Simulation summary

Pb3CdSe4 (Amm2) (at p = 3 GPa) was studied in r2SCAN+rVV10, where its onset of strong absorption (10 per μm) equals 1.695 eV, its reflectance at 589 nm equals 48.32 %, its refractive index at 589 nm equals 4.933, its refractive index at 193 nm equals 1.124 and its extinction coefficient at 193 nm equals 1.954.
Within HSE, NaLiRaSnTe4 (I-4) is found to have an onset of strong absorption (10 per μm) of 2.762 eV, a reflectance at 589 nm of 21.95 %, a refractive index at 589 nm of 2.763, an extinction coefficient at 589 nm of 0.019, a refractive index at 193 nm of 1.679 and an extinction coefficient at 193 nm of 2.017.
Within r²SCAN, LuSbO4 (I41/amd) is found to have an onset of strong absorption (10 per μm) of 3.906 eV, a reflectance at 589 nm of 12.07 %, a refractive index at 589 nm of 2.065, an extinction coefficient at 589 nm of 0.000, a refractive index at 193 nm of 2.157 and an extinction coefficient at 193 nm of 0.295.
columbite-type tin dioxide (under uniaxial strain of -1.2% in the [001] direction) was studied in HSEsol, where its onset of strong absorption (10 per μm) equals 4.981 eV, its reflectance at 589 nm equals 10.30 %, its refractive index at 589 nm equals 1.945, its extinction coefficient at 589 nm equals 0.000, its refractive index at 193 nm equals 2.162 and its extinction coefficient at 193 nm equals 0.358. In the lab, unstrained SnO2 (P42/mnm) shows a refractive index of 2 (mean index).